tetragonal Hg<sub>4</sub>MgTe<sub>5</sub> (space group I-4m2, no. 119), (001) facet by HSE06, as a correction to r²SCAN+rVV10 => HSE06 ionisation potential (IP) for the lowest-energy facet 5.07 eV, electron affinity χ calculated with HSE06 4.48 eV
triclinic As<sub>8</sub>Se<sub>3</sub>S<sub>9</sub> (space group P-1, no. 2), (01-1) facet by HSE06, as a correction to r²SCAN+rVV10 => HSE06 ionisation potential (IP) for the lowest-energy facet 6.22 eV, electron affinity χ calculated with HSE06 4.69 eV
Sr6La2Al5Ta3O24 (space group R-3m), (10-11) surface by HSE06, as a correction to r²SCAN (remark: from the mean of two faces 1.7 eV apart) => HSE06 ionisation potential (IP) for the lowest-energy facet 5.62 eV, electron affinity χ calculated with HSE06 0.53 eV
orthorhombic SnCu<sub>2</sub>Te<sub>2</sub>S (space group Cmc2<sub>1</sub>, no. 36), (100) facet by HSE06, as a correction to r²SCAN+rVV10 => HSE06 ionisation potential (IP) for the lowest-energy facet 4.89 eV, electron affinity χ calculated with HSE06 4.27 eV
HoCuSeS (space group P3m1), (10-12) surface by HSE06, with the vacuum from r²SCAN+rVV10 (remark: 4f levels left out) => HSE06 ionisation potential (IP) for the lowest-energy facet 5.34 eV, electron affinity χ calculated with HSE06 3.20 eV
rhombohedral BiSbTe<sub>2</sub>S (space group R3m, no. 160), (0001) facet by HSE06, as a correction to r²SCAN+rVV10 (remark: from the mean of two unlike faces) => HSE06 ionisation potential (IP) for the lowest-energy facet 4.64 eV, electron affinity χ calculated with HSE06 4.26 eV
rhombohedral SrZnC<sub>2</sub>O<sub>6</sub> (space group R-3, no. 148), (10-14) facet by HSE06, as a correction to r²SCAN+rVV10 => HSE06 ionisation potential (IP) for the lowest-energy facet 7.30 eV, electron affinity χ calculated with HSE06 1.17 eV
monoclinic Cu<sub>2</sub>GeS<sub>3</sub>, (010) facet by HSE06, as a correction to r²SCAN+rVV10 (remark: a learned potential puts a cut that couldn't be used 0.08 J/m² lower) => HSE06 ionisation potential (IP) for the lowest-energy facet 5.76 eV, electron affinity χ calculated with HSE06 4.25 eV
monoclinic BiS<sub>2</sub> (space group C2/m, no. 12), (001) facet by HSE06, as a correction to r²SCAN+rVV10 (remark: from the mean of two unlike faces) => HSE06 ionisation potential (IP) for the lowest-energy facet 5.24 eV, electron affinity χ calculated with HSE06 3.62 eV
orthorhombic HgMg<sub>2</sub>S<sub>3</sub> (space group Cmc2<sub>1</sub>, no. 36), (110) facet by HSE06, as a correction to r²SCAN+rVV10 => HSE06 ionisation potential (IP) for the lowest-energy facet 7.02 eV, electron affinity χ calculated with HSE06 3.99 eV
tetragonal AlGaAg<sub>2</sub>Se<sub>4</sub> (space group I-4, no. 82), (101) facet by HSE06, as a correction to r²SCAN+rVV10 => HSE06 ionisation potential (IP) for the lowest-energy facet 6.09 eV, electron affinity χ calculated with HSE06 4.12 eV
As8Te3S9 (space group P-1), (011) surface by HSE06, as a correction to r²SCAN+rVV10 => HSE06 ionisation potential (IP) for the lowest-energy facet 5.79 eV, electron affinity χ calculated with HSE06 4.76 eV
tetragonal InKSe<sub>2</sub> (space group I-42d, no. 122), (110) facet by HSE06, as a correction to r²SCAN+rVV10 => HSE06 ionisation potential (IP) for the lowest-energy facet 5.62 eV, electron affinity χ calculated with HSE06 3.40 eV
monoclinic Cd<sub>2</sub>Cs<sub>2</sub>S<sub>3</sub> (space group C2/m, no. 12), (001) facet by HSE06, as a correction to r²SCAN+rVV10 => HSE06 ionisation potential (IP) for the lowest-energy facet 3.58 eV, electron affinity χ calculated with HSE06 1.03 eV
cubic AlIn<sub>3</sub>O<sub>6</sub> (space group Ia-3, no. 206), (111) facet by HSE06, as a correction to r²SCAN => HSE06 ionisation potential (IP) for the lowest-energy facet 7.39 eV, electron affinity χ calculated with HSE06 4.24 eV
orthorhombic BaTeS<sub>3</sub> (space group Pnma, no. 62), (011) facet by HSE06, as a correction to r²SCAN+rVV10 (remark: about 0.7 eV more on a face of like energy) => HSE06 ionisation potential (IP) for the lowest-energy facet 5.26 eV, electron affinity χ calculated with HSE06 2.58 eV
Ti(CO3)2 (space group P21/c), (001) surface by HSE06, as a correction to r²SCAN+rVV10 (remark: about 0.6 eV less on a face of like energy) => HSE06 ionisation potential (IP) for the lowest-energy facet 10.22 eV, electron affinity χ calculated with HSE06 6.67 eV
ZnHfN2 (space group P3m1), (11-20) surface by HSE06, as a correction to r²SCAN+rVV10 (remark: a learned potential puts a cut that couldn't be used 0.16 J/m² lower) => HSE06 ionisation potential (IP) for the lowest-energy facet 4.65 eV, electron affinity χ calculated with HSE06 1.29 eV
triclinic ZrBiO<sub>4</sub> (space group P-1, no. 2), (01-1) facet by HSE06, as a correction to r²SCAN+rVV10 (remark: about 0.4 eV less on a face of like energy) => HSE06 ionisation potential (IP) for the lowest-energy facet 6.65 eV, electron affinity χ calculated with HSE06 4.55 eV
trigonal AgHoTeS (space group P3m1, no. 156), (11-20) facet by HSE06, with the vacuum from r²SCAN+rVV10 (remark: 4f levels left out) => HSE06 ionisation potential (IP) for the lowest-energy facet 4.94 eV, electron affinity χ calculated with HSE06 2.87 eV
monoclinic PbS<sub>3</sub> (space group P2<sub>1</sub>/m, no. 11), (001) facet by HSE06, as a correction to r²SCAN+rVV10 (remark: from the mean of two faces 0.6 eV apart) => HSE06 ionisation potential (IP) for the lowest-energy facet 4.72 eV, electron affinity χ calculated with HSE06 4.28 eV
Er3CuGeS7 (space group P63), (10-10) surface by HSE06, as a correction to r²SCAN+rVV10 (remark: 4f levels left out) => HSE06 ionisation potential (IP) for the lowest-energy facet 6.31 eV, electron affinity χ calculated with HSE06 3.54 eV
monoclinic BiSb<sub>3</sub>S<sub>6</sub> (space group P2<sub>1</sub>/m, no. 11), (10-1) facet by HSE06, as a correction to r²SCAN+rVV10 => HSE06 ionisation potential (IP) for the lowest-energy facet 5.16 eV, electron affinity χ calculated with HSE06 3.88 eV
wurtz-kesterite SnZnLi<sub>2</sub>S<sub>4</sub>, (010) facet by HSE06, as a correction to r²SCAN+rVV10 => HSE06 ionisation potential (IP) for the lowest-energy facet 6.93 eV, electron affinity χ calculated with HSE06 3.54 eV
monoclinic SbSe<sub>2</sub> (space group C2/m, no. 12), (001) facet by HSE06, as a correction to r²SCAN+rVV10 => HSE06 ionisation potential (IP) for the lowest-energy facet 4.85 eV, electron affinity χ calculated with HSE06 3.87 eV
orthorhombic Cd<sub>4</sub>Te<sub>3</sub>Se (space group Pmm2, no. 25), (010) facet by HSE06, as a correction to r²SCAN+rVV10 => HSE06 ionisation potential (IP) for the lowest-energy facet 5.69 eV, electron affinity χ calculated with HSE06 4.21 eV
HoY3O6 (space group Ia-3), (111) surface by HSE06, as a correction to r²SCAN+rVV10 (remark: 4f levels left out) => HSE06 ionisation potential (IP) for the lowest-energy facet 6.90 eV, electron affinity χ calculated with HSE06 1.30 eV
stannite Cu2ZnGeS4 (space group I-42m), (001) surface by HSE06, as a correction to r²SCAN+rVV10 => HSE06 ionisation potential (IP) for the lowest-energy facet 5.34 eV, electron affinity χ calculated with HSE06 3.49 eV
monoclinic CdMg<sub>2</sub>S<sub>3</sub> (space group C2/m, no. 12), (10-1) facet by HSE06, as a correction to r²SCAN+rVV10 => HSE06 ionisation potential (IP) for the lowest-energy facet 5.67 eV, electron affinity χ calculated with HSE06 3.00 eV
triclinic Dy<sub>2</sub>Te<sub>4</sub>SO<sub>14</sub> (space group P-1, no. 2), (010) facet by HSE06, as a correction to r²SCAN+rVV10 (remark: 4f levels left out) => HSE06 ionisation potential (IP) for the lowest-energy facet 8.20 eV, electron affinity χ calculated with HSE06 3.30 eV
CuCd2GaTe4 (space group I-42m), (110) surface by HSE06, as a correction to r²SCAN+rVV10 => HSE06 ionisation potential (IP) for the lowest-energy facet 5.42 eV, electron affinity χ calculated with HSE06 4.08 eV
tetragonal Cd<sub>2</sub>TeSe (space group I-42d, no. 122), (110) facet by HSE06, as a correction to r²SCAN => HSE06 ionisation potential (IP) for the lowest-energy facet 5.95 eV, electron affinity χ calculated with HSE06 4.55 eV